[PBEsol] GaLa6Sb2, film, in (10-10) orientation,, about 15 Å thick, orientation given in the ordered crystal's axes, with cerium in place of the outermost lanthanum: near-EF spin polarization = 46.00 %, maximum spin magnetic moment on a single atom = 1.233 μB
[PBEsol] (100)-oriented Au2PrSi2 surface in No. 139, slab thickness = 4.2 Å: surface energy σ = 1.27 J m⁻²
[PBEsol] (001)-oriented CuPd3Fe surface in No. 63, slab thickness = 7.7 Å: magnetic moment = 0.83 Bohr magnetons per atom
[HISS] GaSF, Cd_Ga in a sheet, substitution level 1/12: ionization energy = 9.40 eV
[PBEsol] HoCu2In in Fm-3m: N(E) within ~0.4 eV of EF = 1.623 states/eV per atom, near-EF spin polarization = -72.58 %, maximum spin magnetic moment on a single atom = 3.645 μB
[HSE06] yavapaiite-type SrGeP2O8 in No. 12, Sn_Ge, substitution level 1/4 (remark: doubtful: it includes the strain energy of another functional's geometry): energy of substitution = 0.01 eV
[PBEsol+DMFT] CrP, (100) film, about 9 Å thick, with Mo for the outermost Cr: largest long-lived d-shell local moment in the paramagnetic state = 0.400 μB, largest instantaneous d-shell magnetic moment = 1.940 μB, quasiparticle mass enhancement factor m*/mb = 1.272
[r²SCAN] GaIn6YN8 in No. 111: lattice parameter a = 4.968 Å, unit-cell parameter c = 9.923 Å
[SevenNet-0 (machine-learned potential)] L12 GaPu3 (remark: not the ground state): volume per atom = 28.5 Å³ per atom
[HSEsol] LaCuAlSi2 in I-4m2, (100) surface, 8.1 Å film: calculated bandgap = 0.00 eV
[HSE03] Ni2CuAl2 in R3m, (11-20) surface, 8.0 Å film: N(E) within ~0.2 eV of EF = 0.380 states/eV per atom
[HSE06] Cu4Ag5 in No. 164: N(E) within ~0.4 eV of EF = 0.237 states/eV per atom